a Si dangling bond (backed by three N) with added H near the interface of Si3N4 on GaN(1-100), 4.5 Å into the amorphous Si3N4 from interface 1 by HISS (remark: one site in one model; a lower structure may be missing; involves a charge at which the stack's own anions bond to each other; the same calculation in HSE06 missed its lab check) => transition level above valence band of GaN (+2/+1) 1.20 eV, transition level above valence band of GaN (+2/0) 1.18 eV
hafnon (HfSiO4), Be_i migration, path: the lowest for long-range travel along one line, charge +2 by GGA-PBEsol (remark: not checked against measurements) => lowest principal value of the saddle's elastic dipole less the ground state's orientation average (positive if it expands the crystal) -2.4 eV, middle principal value of the saddle's elastic dipole less the ground state's orientation average (positive if it expands the crystal) 0.3 eV, highest principal value of the saddle's elastic dipole less the ground state's orientation average (positive if it expands the crystal) 3.6 eV
Nb-substituted α-Ga2O3 (R-3c, 1.56% Nb on the Ga site, 6.5×10²⁰ cm⁻³), periodic neutral impurities, r2SCAN lattice of the undoped host, spin-orbit coupling neglected by LAK on r²SCAN geometries (remark: not checked against measurements; dopant states pin the Fermi level, so the carrier count is an estimate) => mean energy of the lowest majority-spin Nb d level in the conduction band (above the valence band edge) 3.97 eV, bottom of the lowest majority-spin Nb d level in the conduction band (above the valence band edge) 3.97 eV, top of the lowest majority-spin Nb d level in the conduction band (above the valence band edge) 3.97 eV, filling of the lowest majority-spin Nb d level in the conduction band 96 %, share on Nb of the lowest majority-spin Nb d level in the conduction band 80 %
cubic Ru [Fm-3m], compression ∥ [110], all other σ_ij = 0 by r²SCAN (remark: past the first instability in r2SCAN) => true compressive stress (at 8% compressive strain) 56.8 GPa, true compressive stress (at 10% compressive strain) 75.3 GPa, true compressive stress (at 12% compressive strain) 94.5 GPa, true compressive stress (at 14% compressive strain) 112.9 GPa, true compressive stress (at 14.7% compressive strain) 114.5 GPa, true compressive stress (at 15.4% compressive strain) 113.7 GPa
the aqueous cleavage of the Si-O bond of SiF-O at a corner of the prism Si6O9, on the edge between its two triangles, whose other corners bear H (a cluster model of SiO2) by water, 3 further explicit waters, in pure water, associative path by ωB97M-V/C-PCM//B3LYP-D4 (remark: this method missed its lab check) => Gibbs energy of the third intermediate relative to the separated reactants (adduct, 25 °C) 61.4 kJ/mol, Gibbs energy of the fourth transition state relative to the separated reactants (Si-O breaks, 25 °C) 63.8 kJ/mol, Gibbs energy of the product complex relative to the separated reactants (25 °C) 15.3 kJ/mol
Mo at the Σ3 (111)[1-10] symmetric tilt grain boundary in fcc Rh, one solute atom per 0.75 nm² by r²SCAN (remark: this method missed its lab check) => segregation energy from a substitutional site in bulk Rh (negative if bound) (most stable site) -0.06 eV
adsorbate-free wurtzite-structure ZnO(10-10), ordered monolayer of the amine C6H7N (R-NH2 → RNH2*, R = phenyl), packing density 2.98 molecules/nm², 1 per supercell by BEEF-vdW on rev-vdW-DF2 geometries (remark: not checked against measurements) => reaction energy per molecule (from the uncoated surface and the gas, negative if favourable) -1.34 eV
ordered Hf0.5Zr0.5O2 [Pc], Fe incorporated on the Hf sublattice (FeHf), polar orthorhombic phase, Hf and Zr in alternate (001) planes, charge +1, spin 5/2, about C1 symmetry, nucleus: Zr with 7 O at 2.03 to 2.25 Å, 3.31 Å from the atom with the most spin by HSE (remark: not checked against measurements; a lower, rearranged state exists) => quadrupole coupling eQVzz/h of ⁹¹Zr 20.2 MHz, field-gradient asymmetry η 0.58
theta-Al2O3, Hf–F complex (HfAl–FO), ground-state configuration in each charge state by DD-r²SCAN (remark: not checked against measurements) => relaxation volume (charge 0) 13.2 Å³, slope of the formation energy with tensile biaxial strain in the (001) plane (charge 0) -305 meV/%, slope of the formation energy with tensile strain under uniaxial stress along [100] (charge 0) -109 meV/%
(100)-oriented orthorhombic Hf0.5Zr0.5O2 on amorphous SiO2, Zr atom (bonded to 6 O at 2.09 to 2.29 Å; 2.1 Å from the defect's centre; 4.1 Å into the orthorhombic Hf0.5Zr0.5O2 from the interface) at an O vacancy (charge 0; 3.0 Å into the orthorhombic Hf0.5Zr0.5O2 from the interface) in a stack by PBEsol ΔSCF on HSE06 geometries (remark: atoms' shifts narrowly missed their lab check; one small model of the interface; the alloy is an ordered stand-in) => core-level Zr 3d binding-energy shift (relative to the mean line inside the orthorhombic Hf0.5Zr0.5O2 without the defect) -0.43 eV, initial-state part of the Zr 3d shift (relative to the mean line inside the orthorhombic Hf0.5Zr0.5O2 without the defect) 0.05 eV, final-state (screening) part of the Zr 3d shift (relative to the mean line inside the orthorhombic Hf0.5Zr0.5O2 without the defect) -0.48 eV
a-In–Ga–Zn–O with cation ratio In:Ga:Zn = 2:1:3, O atom (bonded to 1 In, 1 Ga and 1 Zn; 3.95 Å from the defect) at interstitial H (charge -1; as a hydroxyl; nearest metals Zn at 2.5 Å, Ga at 2.7 Å, Zn at 2.7 Å, In at 2.9 Å and In at 2.9 Å) by r²SCAN (remark: not checked against measurements; a learned potential made the glass; it may ionize in a larger cell; metals trap two of the electrons, and in HSE06 such forms are almost never as stable as charge +1; includes a lasting rearrangement of the glass; without the cell's charged background, about 0.2 eV higher per unit of positive charge; with the core hole its sign may differ) => initial-state O 1s binding-energy shift (relative to its element's mean in the defect-free film) -0.15 eV, initial-state O 1s binding-energy shift (relative to the same atom without the defect) -0.35 eV
4H-SiC, Be–B complex (BeSi–BSi), ground-state configuration in each charge state by HSE (remark: not checked against measurements) => relaxation volume (charge -1, Fermi level at the valence band top) -5.8 Å³, relaxation volume (charge -1, Fermi level at the conduction band bottom) -6.1 Å³, slope of the formation energy with tensile biaxial strain in the (001) plane (charge -1, Fermi level at the valence band top) 201 meV/%, slope of the formation energy with tensile strain under uniaxial stress along [100] (charge -1, Fermi level at the valence band top, minimum over orientations) 49 meV/%, slope of the formation energy with tensile strain under uniaxial stress along [100] (charge -1, Fermi level at the valence band top, maximum over orientations) 110 meV/%
single Ag adatom on the Re(0001) surface by transition-state theory on PBEsol with r²SCAN+rVV10's prefactor (remark: the same calculation in r2SCAN+rVV10 missed its lab check on barriers; only a scale, as the barrier is under 3 kT) => rate per path of hopping in the easiest direction (250 °C) 8.7e+10 s⁻¹, rate per path of hopping in the easiest direction (400 °C) 1.6e+11 s⁻¹
HO2⁻ cleavage of the Si–N bond in Si(NH2)(OH)2–NH2 (Si3N4 cluster model) in aqueous solution, without O–O bond scission, etchant conc. 1 M, 3 added explicit waters, 2nd alternate to the lowest path located, associative type by LC-ωPBE-D3(BJ)/SMD//B3LYP-D4 (remark: this method missed its lab check; ωB97M-V's Si-N barriers are far below those from measured etch rates) => Gibbs energy barrier at 25 °C (largest rise from the reactants or any minimum reached first) 49.9 kJ/mol
amorphous GaZnO_x (Ga/Zn = 1/1), O atom (bonded to 2 Ga and 1 Zn; 3.99 Å from the defect) at interstitial H (charge +1; as a hydroxyl; nearest metals Ga at 2.3 Å, Ga at 2.3 Å, Zn at 2.4 Å, Ga at 2.7 Å and Zn at 3.0 Å) by HSE06 on r²SCAN geometries (remark: such values missed their lab check; a learned potential made the glass; includes a lasting rearrangement of the glass) => quadrupole coupling C_Q of ¹⁷O 4.58 MHz
reaction Al(CH3CH(CH2)CH3)3* → Al(CH3CH(CH2)CH3)2* + CH3CH(CH2)CH3* on Al/Sc-terminated Al3Sc(111) precovered with 2.0 (MeCp) per nm², A = 2.03 nm² by optB88-vdW//rev-vdW-DF2 (remark: the same calculation in rev-vdW-DF2 missed its lab check on clean surfaces' barriers; the surface itself rearranges; it binds differently on the clean surface) => energy of the transition state less that on the clean surface, both relative to the gas 0.12 eV
arsenic dangling bond backed by two gallium atoms in the vicinity of the interface of Al2O3 with arsenic-terminated GaAs(001), 0.7 Å into the GaAs from interface 1, the upper As-terminated (001) face of GaAs against Al2O3, total charge 0, reaction: As-H → H in one of that atom's back bonds by HISS (remark: one path at one site in one model; the bonds that change differ from those named; the products have a lower arrangement; not checked against measurements) => reverse barrier 0.08 eV, reaction energy (final less initial state) 1.62 eV
cubic ordered Mg0.25Zn0.75Se [P-43m], Sb incorporated on the Zn sublattice (SbZn), alloy with ordered site occupancies by HSE => zero phonon line (hole capture at charge 0) 1.96 eV, relaxation energy (hole capture at charge 0) 0.79 eV, mean phonon energy (hole capture at charge 0) 15 meV, lower bound on the Huang Rhys factor (hole capture at charge 0) 51.5, classical barrier to nonradiative capture (hole capture at charge 0) 0.44 eV, emission peak if radiative (hole capture at charge 0) 1.17 eV
AlN, vacancy–Y complex (VAl–YAl), charge -1, spin 1, about Cs symmetry, nucleus: Al with 4 N at 1.87 to 1.89 Å, 1.88 Å from the atom with the most spin, mean of 2 alike by r²SCAN on HSE06 geometries (remark: the sign means little, as η is near 1) => quadrupole coupling eQVzz/h of ²⁷Al 2.97 MHz
hexagonal MoP [P-6m2], Re diffusion by exchange with a vacancy, substitutional on the Mo site, paired with V_Mo by optB86b-vdW on r²SCAN geometries (remark: not checked against measurements; activation energies built on it missed their lab check) => migration barrier (within the (001) plane) 3.94 eV, upper bound on the migration barrier (in all three dimensions) 5.60 eV, top of the highest hop in which the guest moves (above the lowest guest-vacancy pair) 3.93 eV
a-In–Ga–Zn–O with cation ratio In:Ga:Zn = 3:2:1, O atom (bonded to 3 In and 2 Zn; to 3 In and 1 Zn without the defect; 3.96 Å from the defect) at an O vacancy holding one H (charge -1; as H on metal; the missing O was bonded to 1 In, 2 Ga and 1 Zn; nearest metals Ga at 1.8 Å, In at 1.9 Å, Ga at 2.3 Å, Zn at 2.3 Å and Ga at 3.5 Å) by HSE06 on r²SCAN geometries (remark: such values missed their lab check; a learned potential made the glass; metals trap two of the electrons, and in HSE06 such forms are almost never as stable as charge +1) => quadrupole coupling C_Q of ¹⁷O 1.73 MHz
F-covered Si(111) at 3.9 F atoms/nm², starting from the clean (2×2) reconstruction with adatoms and rest atoms, cell area 1.53 nm² by r²SCAN+rVV10 (remark: from a provisional projection) => mean ICOHP of the intact back bonds to Si before the modification (surface Si bonded to 1 F of the added atoms) -4.62 eV, mean ICOHP of the intact back bonds to Si after the modification (surface Si bonded to 1 F of the added atoms) -4.65 eV
second transition state in the aqueous cleavage of the Si-Si bond of Si(OH)2-Si on an edge of a ten-atom cage cut from silicon and capped with H, as on a (100) face (a cluster model of silicon) by water (helped by H3PO4), 3 further explicit waters, etchant at 1 mol/L, associative path; at this point: Si-Si breaks and H transfer by B3LYP-D4/C-PCM => Si-Si distance (bond to the leaving group) 3.143 Å, magnitude of the imaginary frequency 347 cm-1
amorphous silicon oxycarbide with 9% C and no H (modelled as Si42C10O64), reaction Si-C + H2S → Si-SH + H-C of one molecule with one Si-C bond, at one 1.89 Å bond picked as typical, with the attacked Si bonded to 2 O and 2 C, and the leaving C to 4 Si at angles of 82°, 112° and 120° to the bond by rev-vdW-DF2 on r²SCAN+rVV10 geometries (remark: the same calculation in r2SCAN+rVV10 missed its lab check on reaction energies; the glass is a bond-switching model) => reaction energy (from the free gas and the empty glass, negative if favourable) 1.54 eV
cubic AlRh [Pm-3m], S_i migration, H2S and H2 partial pressures of 1 bar each, dilute-solution approximation, compound formation neglected by r²SCAN+rVV10 + harmonic transition-state theory on rescaled r²SCAN geometries and vibrations (remark: not checked against measurements; the small cell strains the interstitial, raising its energy; the small cell strains the saddle, raising its energy) => log10 of the permeability in atoms/(m s) (100 °C) -67.4, log10 of the permeability in atoms/(m s) (400 °C) -28.5, log10 of the permeability in atoms/(m s) (800 °C) -10.4
Si(CH2)(CH3)3 + CHF3 abstraction channel of the gas-phase Si(CH3)4 + CF3 reaction by PBE0-D3(BJ)//ωB97X-D3(BJ) (remark: the same calculation in ωB97M-V missed its lab check on activation energies) => activation enthalpy at 298 K (from separated reactants, doublet path) 24.3 kJ/mol
cubic ordered Ga0.875Al0.125As [F-43m], Mo incorporated on the Al sublattice (MoAl), alloy with ordered site occupancies by r²SCAN => Bader charge of the Mo atom (defect charge +1) 0.94 e, Bader charge of the Mo atom (defect charge -1) 0.70 e
the aqueous cleavage of the Si-O bond of Si(CH3)(OH)2-OSi(OH)3 (a cluster model of a low-k organosilicate) by water (helped by NH3), 3 further explicit waters, etchant at 1 mol/L, associative path by LC-ωPBE-D3(BJ)/SMD//B3LYP-D4 (remark: this method missed its lab check) => Gibbs energy barrier at 25 °C (largest rise from the reactants or any minimum reached first) 73.0 kJ/mol, log10 of the Eyring rate per bond in s⁻¹ (25 °C, 1 mol/L of etchant) 0.0
a-In–Ga–Zn–O with cation ratio In:Ga:Zn = 2:1:2, metal atom (of those within 4 Å) whose 1s level changes most at an O vacancy (charge +2) by LAK ΔSCF on r²SCAN geometries (remark: not checked against measurements; a learned potential made the glass; some sites include a lasting rearrangement of the glass) => scatter (1σ) of the core-level Ga 2p binding-energy shift (over 4 sites where that is Ga) 0.19 eV, scatter (1σ) of the core-level In 3d binding-energy shift (over 15 sites where that is In) 0.26 eV, scatter (1σ) of the core-level Zn 2p binding-energy shift (over 12 sites where that is Zn) 0.56 eV
a single Co adatom on Ta(110) with Ru in a quarter of its top layer by RPBE (remark: not checked against measurements; the added element's arrangement is assumed) => hopping diffusion barrier in the easiest direction 0.616 eV
amorphous SiO2 with 4.1 OH per nm², band of the twist of CH2 bonded to C and N (mixed with the wag of CH2 bonded to C and N; the higher in wavenumber of 2 such; one mode per cell) at the reacting site before the step (O)2Hf(NEtMe)2* + H2O → (O)2Hf(NEtMe)(OH)* + HNEtMe (earlier: Hf(NEtMe)4 binds at O-H and loses NEtMe as HNEtMe, then the grafted group loses NEtMe as HNEtMe to another O-H), 1.5 nm² cell by r²SCAN+rVV10 (remark: one small patch, and a learned potential made the glass) => share of the named motion in the band 54 %
Ge(111) with one F on each top Ge atom, etch step Cl2(g) → Cl (near the surface, with no covalent bond to it) + Cl (on a further Ge), with the surface's Ge-Ge parted (the first reaction of Cl2 near the Ge-Ge back bond of (*Ge)3GeF), cell area 1.25 nm² by r²SCAN+rVV10 (remark: its electronic state is in doubt) => Cl-Cl distance at the transition state (a bond that the reaction breaks) 2.38 Å, lower bound on the transition state's imaginary frequency 238 cm-1